{"formula": "bare Cu(111) versus methylated amorphous SiO2 (a model of SiOCH), with 2.8 Si-CH3 and 1.4 OH per nm²", "case": "initial uptake of RuO4 after the inhibitor diethyl sulfide (100 Pa; a layer with a one-molecule gap in each cell wherever it stays), precursor at 10 Pa", "xc": "transition-state theory on r2SCAN+rVV10 (no better than guessing on published processes)", "remark": "this method missed its lab check on sticking probabilities; first steps on ideal surfaces, not a film's selectivity; one patch of a glass that a learned potential made; the slab may have a lower form; this approach missed its lab check on selectivity; uptake on Cu(111) is rough; uptake on SiOCH may be too low", "log10 of the uptake rate ratio of Cu(111) to SiOCH at 150 °C": 13.2, "log10 of the uptake rate ratio of Cu(111) to SiOCH at 250 °C": 11.5, "log10 of the uptake rate ratio of Cu(111) to SiOCH at 350 °C": 10.2}